Calculated properties

* α-cristobalite SiO2(101) slab with single (Q3) silanols at a coverage of 4.9 nm⁻², C atom (in C8H17FeN2; bonded to H, N and 2 C; one of 2 alike) of the adsorbed product of the step O-H* + Fe(iPr-amd)2 → O-Fe(iPr-amd)* + HiPr-amd (iPr-amd = N,N'-diisopropylacetamidinato), adsorbate coverage of 0.61 per nm²: PBEsol ΔSCF on r2SCAN+rVV10 geometries (remark: not checked against measurements; the product may have lower forms; less sure, as electrons probably drifted into a level that the hole pulls down) ΔEB(C 1s) relative to C bound to 4 H in CH4(g) 0.14 eV
* Ga vacancy near the pseudomorphic Al0.25Ga0.75N/GaN(0001) interface, 1.6 Å into GaN from interface 2, N-face GaN (000-1) / Al0.25Ga0.75N, 4-fold N coordination: HISS (remark: one site in one model; a metastable level in HSE06; the defect moves or rebonds away from this site; a broken-symmetry spin state; the same calculation in HSE06 missed its lab check) Fermi level position above the GaN VBM where the stable charge state changes between +2 and +1 0.25 eV
* bare bixbyite In2O3(111), recoil ejection of O from the surface, one run with a 7.885 eV kick on the outermost O, 3-fold O-In bonded to the surface, 50° from the outward normal at a random open azimuth, 1.78 nm² surface cell at 0 K: r2SCAN molecular dynamics instantaneous restoring force experienced by O at time 8.68 fs 1.84 eV/Å, instantaneous restoring force experienced by O at time 19.33 fs 1.73 eV/Å, instantaneous restoring force experienced by O at time 32.54 fs 1.41 eV/Å, instantaneous restoring force experienced by O at time 52.5 fs 0.42 eV/Å
* aqueous conversion of [Ti(H2PO4)(H3PO4)(OH)(H2O)3]²⁺ (octahedral, singlet, ligand bound by 2 phosphoryl O, protonated at phosphoryl O ×5) to [Ti(H3PO4)2(OH)2(H2O)2]²⁺ (octahedral, singlet, ligand bound by 2 phosphoryl O, protonated at phosphoryl O ×6), balanced by liquid water; ligand, in any protonation state: phosphate: ωB97M-V/SMD//B3LYP-D4 with no outer waters (remark: not checked against measurements) ΔG⦵ at 25 °C 15.1 kJ/mol
* Fe (Im-3m), cleavage through a sheet of Sn on Fe sites in the (100) plane, 3.22 Sn per nm² or 1 per 4 primitive cells of the plane, neutral cell, cut between atomic planes 1.39 Å apart: GGA-PBEsol (remark: not checked against measurements) W_sep(with Sn) − W_sep(pure) per Sn atom for rigid cleavage -2.10 eV, theoretical cohesive strength for rigid-block separation 33.6 GPa, change in peak cohesive stress (σ_max − σ_max,pure)/σ_max,pure -18.0 %
* monoclinic ZrO2 (P21/c), C on O's site, on the O site with 3 Zr neighbours at a mean 2.09 Å, net spin 0 μB at charge +4 and 1 μB at charge +3: HSE (remark: it has rearranged away from the named sites; such barriers missed their lab check, and real ones can be far lower) activation barrier for capture of an electron at charge +4, Marcus model 0.41 eV
* amorphous WO3, reaction W-O + HF → W-F + H-O of one molecule with one W-O bond, at one 1.69 Å bond picked as typical, with the attacked W bonded to 6 O, and the leaving O to 1 W: r2SCAN+rVV10 (remark: barely checked against measurements; a learned potential made the glass; its cells are open ones, with large voids; probably about 0.2 eV too low, to judge by coupled cluster on molecules; the search is unsure in glasses with a metal; the attacked bond doesn't fully break) energy of the transition state with respect to the separated reactants (free molecule and glass) 0.58 eV, energy barrier relative to the most stable pre-reaction complex at the bond 1.03 eV
* amorphous ZnSnO3, reaction Sn-O + HF → Sn-F + H-O of one molecule with one Sn-O bond, lowest found in a search over such bonds: r2SCAN+rVV10 (remark: barely checked against measurements; a learned potential made the glass; probably about 0.2 eV too low, to judge by coupled cluster on molecules; the search is unsure in glasses with a metal; the molecule may have easier ways to react; the attacked bond doesn't fully break; the energy may include a settling of the glass) energy of the transition state with respect to the separated reactants (free molecule and glass) -0.12 eV
* [Au(CH3N5)(OH)2(H2O)]⁺ in aqueous solution, square planar, singlet, ligand bound by 1 ring N, protonated at ring N; ligand, in any protonation state: 5-aminotetrazolate: B3LYP-D4/C-PCM with no outer waters bond length d(Au–N) to the ligand's ring donor atom 2.046 Å, Au–O(hydroxide) bond distance 1.961 Å, r(Au–O_water) 2.082 Å
* Si(100)-(2×1) surface made up of H–Si–Si–NH2 dimers with all NH2 groups on one side of the row, band of the antisymmetric N-H stretch of NH2 bonded to Hf and Si (one mode per cell) at the reacting site after the step N-H* + Hf(NEtMe)4 → N-Hf(NEtMe)3* + HNEtMe, lateral cell size 1.2 nm²: r2SCAN+rVV10 (remark: the product may have lower forms) mean internuclear distance r of the bonds taking part in the stretch 1.021 Å, longitudinal Cartesian force constant between the bonded atoms 38.7 eV/Å²
* adsorbate-free GaSb(110), reaction SbH3(g) → SbH2* + H* (dissociative adsorption; SbH2 goes to the Ga atom and H to the Sb atom) at two bonded surface atoms (bare Ga and bare Sb), 1.58 nm² slab cell: HSE06-D3(BJ)//r2SCAN+rVV10 (remark: r2SCAN+rVV10 missed its lab check on barriers) energy barrier measured from the adsorbed state 0.90 eV, energy of the transition state above the separated reactants 0.02 eV, activation energy for the back reaction 0.64 eV
* bare, unpassivated (001) surface of the C54 polymorph of TiSi2, surface Ti atom (bonded to 7 Si, and to N of the adsorbate; 0.2 Å above the adsorbate-free surface's top heavy atom) beside reacted HfCp(NMe2)3 (split into C6H18HfN3 (on Si and Ti) and C5H5 (on Ti)), adsorbate coverage of 0.64 per nm²: r2SCAN on r2SCAN+rVV10 geometries (remark: the thin slab distorts; the surface is metastable, as it has a lower form; other products may be lower) Bader effective charge of titanium in the ground state 1.36 e, final-state Bader charge of Ti, including the core-hole charge 0.96 e
* β-Si3N4(0001) with 6.0 NH2 and 6.0 NH per nm², reaction N-Ti(NH2)(NMe2)2* + NH3 → N-Ti(NH2)2(NMe2)* + HNMe2 (co-reactant's ligand exchange; following N-H* + Ti(NMe2)4 → N-Ti(NMe2)3* + HNMe2 and then N-Ti(NMe2)3* + NH3 → N-Ti(NH2)(NMe2)2* + HNMe2; the grafted Ti is bonded to one NH of the surface), 1.50 nm² cell: HSE06-D3(BJ)//r2SCAN+rVV10 with a ωB97M-V cluster correction (remark: not checked against measurements) ΔE_ads of the pre-reaction complex (negative when bound) -0.33 eV, reaction energy after byproduct desorption, relative to the separated reactants 0.26 eV, E(adsorbed products before desorption) − E(separated reactants) 0.30 eV, desorption energy E_des of the gaseous product -0.04 eV
* amorphous In-Ga mixed oxide with a molar In-to-Ga ratio of 1:1, In atom (bonded to 5 O; to 6 O without the defect; 3.44 Å from the defect) at an O vacancy with one H 3.4 Å away (charge -1; as H on metal; the missing O was bonded to 3 In and 1 Ga; the metals nearest to the vacant site are In at 1.5 Å, In at 2.0 Å, Ga at 2.2 Å, In at 3.3 Å and Ga at 3.6 Å): LAK on r2SCAN geometries (remark: such values missed their lab check, which had only other elements; a learned potential made the glass; metals trap two of the electrons, and in HSE06 such forms are almost never as stable as charge +1) C_Q(¹¹⁵In) 310 MHz
* antiparallel bilayer of GaSe-type AlSe on SnS2 in AbC AccA stacking, stacking listed bottom to top, anions in uppercase, layers strained to a common in-plane lattice constant: HSE06 on r2SCAN+rVV10 geometries (remark: not checked against measurements) VB maximum position w.r.t. the vacuum above the slab (at 0.33 of the Γ→K segment) -6.350 eV, wavefunction weight on layer 1 from the bottom at the valence band edge Ev 6 %, wavefunction weight on layer 2 from the bottom at the valence band edge Ev 94 %, E_CBM(M) − E_vac (top side) -4.951 eV, contribution of layer 1 from the bottom to the conduction band minimum 98 %, contribution of layer 2 from the bottom to the conduction band minimum 2 %
* gaseous V(HCOO)Cl3: ωB97M-V//ωB97X-D3(BJ) spin multiplicity of the ground state 2